{"compound": "YScN2", "space_group": "P3m1", "method": "GGA-PBEsol", "mean atomic volume [A^3/atom]": 13}
{"compound": "WSSe", "system": "sheet, +1.5% uniaxial strain along a shortest lattice vector", "method": "Stillinger-Weber (force field)", "ΔE vs. the undeformed cell [meV per atom]": 2.514, "uniaxial stress (tension positive) [N/m]": 1.782}
{"compound": "CaTlBi", "space_group": "F-43m", "method": "GGA-PBEsol", "ρ_calc [g/cc]": 7.458, "nearest-neighbor distance averaged over all atoms [Å]": 3.201, "unit cell dimension a [Å]": 7.392, "average nearest-neighbor distance at the 8-coordinate Tl site [Å]": 3.201}
{"compound": "ZrPtGe", "space_group": "F-43m", "method": "r²SCAN", "calculated energy gap [eV]": 1.3}